Calculated properties

Q: What does r2SCAN+rVV10 give for the (100) surface of Sn2TeS in P21/m, no. 11?
A: The specific surface energy is 0.23 J m⁻².

Q: What does DFT (r2SCAN) give for the (111) surface of CoPtP in P4/nmm, no. 129 (spin polarisation off)?
A: The specific surface energy is 1.40 J m⁻².

Task: estimate the DFT (r2SCAN) result for the (110) surface of Ho2Ge2O7 in C2/m.
Answer: specific surface energy 1.05 J m⁻²

Task: estimate the DFT (r2SCAN) result for the (001) surface of SrB2C2 in I4/mcm, no. 140.
Answer: specific surface energy 1.29 J m⁻²

Task: estimate the r2SCAN+rVV10 result for the (010) surface of IrOsSbTeSeS in P21, no. 4.
Answer: specific surface energy 1.39 J m⁻²

Task: estimate the DFT (r2SCAN) result for the (101) surface of GaIr2O6 in P42/mnm.
Answer: specific surface energy 1.93 J m⁻²

Q: What does DFT (r2SCAN) give for the (010) surface of Mn2FeN3 in C2/c?
A: The specific surface energy is 1.22 J m⁻².

Q: What does DFT (r2SCAN) give for the (100) surface of Heusler Co2MnSi in Fm-3m, no. 225?
A: The specific surface energy is 2.63 J m⁻².

Task: estimate the r2SCAN+rVV10 result for the (100) surface of NaLi3TiTeSe3 in P212121, no. 19.
Answer: specific surface energy 0.28 J m⁻²

Q: What does DFT (r2SCAN) give for the (0001) surface of LaAlSi2S6 in R3, no. 146?
A: The specific surface energy is 0.03 J m⁻².

Task: estimate the r2SCAN+rVV10 result for the (11-2) surface of SrYGaGeO6 in Pc, no. 7.
Answer: specific surface energy 1.55 J m⁻²

Q: What does r2SCAN+rVV10 give for the (02-21) surface of SbTe3 in P-3m1, no. 164?
A: The specific surface energy is 0.22 J m⁻².